## reactant complex of the gas-phase reaction MoCp2 + Si(OH)2(OSiH3)2 → MoH(OSi(OH)(OSiH3)2)Cp2, triplet; second reactant: a molecular model of a geminal silanol; surface modeled: silica
PW6B95-D3(BJ)//ωB97X-D3(BJ) results
remark: not checked against measurements
enthalpy at 298 K relative to the separated reactants: -43.8 kJ/mol

## intermediate minimum on the potential energy surface for the gas-phase ligand exchange RhCl(CO)2 + SiF4 → RhF(CO)2 + SiClF3, spin multiplicity 1, containing both the breaking and the forming bonds
ωB97M-V//ωB97X-D3(BJ) results
remark: not checked against measurements
enthalpy at 298 K relative to the separated reactants: -11.6 kJ/mol

## reactant complex of the gas-phase reaction Hf(MeCp)2(CH3)2 + Si(OH)2(OSiH3)2 → Hf(OSi(OH)(OSiH3)2)(MeCp)2(CH3) + CH4, singlet; second reactant: a molecular model of a geminal silanol; surface modeled: silica
r2SCAN-D4//ωB97X-D3(BJ) results
remark: not checked against measurements
enthalpy at 298 K relative to the separated reactants: -28.3 kJ/mol

## reactant complex of the gas-phase abstraction Cu(hfac)(vtms) + H → Cu(Si(CH2)(CH3)2(CHCH2))(hfac) + H2, doublet; hfac: hexafluoroacetylacetonate, vtms: vinyltrimethylsilane, SiC5H12
ωB97M-V//ωB97X-D3(BJ) results
remark: not checked against measurements
enthalpy at 298 K relative to the separated reactants: -54.3 kJ/mol

## prereaction complex for the insertion TiF4(g) + SiHCl(g) → Ti(SiHClF)F3(g), in the singlet electronic state
PW6B95-D3(BJ)//ωB97X-D3(BJ) results
remark: not checked against measurements
enthalpy at 298 K relative to the separated reactants: -51.4 kJ/mol

## WO(C2H5)F3···Al(C2H5)2F product complex formed by gas-phase ligand exchange between WOF4 and Al(C2H5)3, in the singlet electronic state
ωB97M-V//ωB97X-D3(BJ) results
remark: not checked against measurements
enthalpy at 298 K relative to the separated reactants: -183.8 kJ/mol

## WH3(O)F···AlH2F product complex formed by gas-phase ligand exchange between WH2(O)F2 and AlH3, in the singlet electronic state
ωB97M-V//ωB97X-D3(BJ) (ωB97X-V for some structures) results
remark: not checked against measurements
enthalpy at 298 K relative to the separated reactants: -239.7 kJ/mol

## product complex of the gas-phase abstraction Cu(iPr-amd) + O → Cu(CH3CH(CH2)NC(CH3)NCH(CH3)CH3) + OH, triplet; iPr-amd: N,N'-diisopropylacetamidinate
PW6B95-D3(BJ)//ωB97X-D3(BJ) results
remark: not checked against measurements
enthalpy at 298 K relative to the separated reactants: -287.6 kJ/mol

## reactant complex of the gas-phase abstraction Rh(EtCp)(cod) + OH → Rh(cyclo[C(CH2CH2)CHCHCHCH])(cod) + H2O, doublet; cod: 1,5-cyclooctadiene
PW6B95-D3(BJ)//ωB97X-D3(BJ) results
remark: not checked against measurements
enthalpy at 298 K relative to the separated reactants: -73.4 kJ/mol

## reactant complex of the gas-phase ligand exchange Cu(iPr-amd) + SiH2Cl2 → CuH + SiHCl2N(C(CH3)(NCH(CH3)2))(CH(CH3)2), singlet; iPr-amd: N,N'-diisopropylacetamidinate
PBE0-D3(BJ)//ωB97X-D3(BJ) results
remark: not checked against measurements
enthalpy at 298 K relative to the separated reactants: -94.5 kJ/mol

## prereaction complex for the ligand exchange Hf(CH3O)2(CH3)2(g) + Al(CH3)3(g) → Hf(CH3O)(CH3)3(g) + Al(CH3O)(CH3)2(g), in the singlet electronic state
r2SCAN-D4//ωB97X-D3(BJ) results
remark: not checked against measurements
enthalpy at 298 K relative to the separated reactants: -82.9 kJ/mol

## product complex of the gas-phase ligand exchange Ti(CH3)CpCl2 + Al(CH3)3 → Ti(CH3)2CpCl + Al(CH3)2Cl, in the singlet electronic state
PBE0-D3(BJ)//ωB97X-D3(BJ) results
remark: not checked against measurements
enthalpy at 298 K relative to the separated reactants: -62.0 kJ/mol

## reactant complex of the gas-phase oxidative addition Pt(CH3)2(cod) + HBr → PtH(CH3)2(cod)Br, singlet; cod: 1,5-cyclooctadiene
r2SCAN-D4//ωB97X-D3(BJ) results
remark: not checked against measurements
enthalpy at 298 K relative to the separated reactants: -38.3 kJ/mol

## Re(CH3)Cl4···Al(CH3)2Cl product complex formed by gas-phase ligand exchange between ReCl5 and Al(CH3)3, triplet state
PBE0-D3(BJ)//ωB97X-D3(BJ) results
remark: not checked against measurements; strong spin-orbit coupling is left out
enthalpy at 298 K relative to the separated reactants: -186.6 kJ/mol

## intermediate of the gas-phase ligand exchange Rh(MeCp)(chd) + AlCl3 → Rh(chd)Cl + Al(MeCp)Cl2, singlet, with both the old and the new bonds; chd: 1,3-cyclohexadiene
PW6B95-D3(BJ)//ωB97X-D3(BJ) results
remark: not checked against measurements
enthalpy at 298 K relative to the separated reactants: -44.6 kJ/mol

## gas-phase adduct of Ta(CH3O)2Br3 with CH3OH preceding protonolysis to Ta(CH3O)3Br2 and HBr, in the singlet electronic state
ωB97M-V//ωB97X-D3(BJ) results
remark: not checked against measurements
enthalpy at 298 K relative to the separated reactants: -88.2 kJ/mol